Calculated properties

Crystal  Method  Remark  Result
single Al adatom on 1.5% biaxially tensile-strained Cu(111)  transition-state theory on PBEsol with r2SCAN+rVV10's prefactor  not checked against measurements; only a scale, as the barrier is under 3 kT  hop frequency per pathway in the easiest direction at 25 °C 4.2e+11 s⁻¹; hop frequency per pathway in the easiest direction at 100 °C 6.1e+11 s⁻¹; hop frequency per pathway in the easiest direction at 250 °C 9.2e+11 s⁻¹; hop frequency per pathway in the easiest direction at 400 °C 1.2e+12 s⁻¹
isolated W adatom on a pseudomorphic Pd monolayer on Ru(0001)  transition-state theory on RPBE with r2SCAN+rVV10's prefactor  not checked against measurements; functionals disagree on its spin; the added element's arrangement is assumed; only a scale, as the barrier is under 3 kT  hop frequency per pathway in the easiest direction at 400 °C 1.2e+11 s⁻¹